DFT results

Within r2SCAN meta-GGA, Br substituting for F in Rb2PbZnF6 (space group Fm-3m) (1 in 24) (remark: doubtful) is found to have a substitution energy E_sub of 2.90 eV.
Sodium at the calcium position (site 1 of 2) in Ca₃MnN₄ (space group Pmn2₁) (1/12 substitution) was studied in PET-OMat-S (machine-learned potential), where its substitution energy E_sub equals 1.63 eV.
Within r2SCAN+SOC, La₂Ir₃RhGe₄ (space group P4̄m2) is found to have a density of states within about 0.4 eV of the Fermi energy of 0.498 states/eV per atom.
Within r2SCAN meta-GGA, a neutral Al-on-Ge antisite in BaLaAl2Ge2 (space group P-3m1) (54-atom cell) is found to have an average outward movement of the atoms coordinating the defect site of 0.028 Å.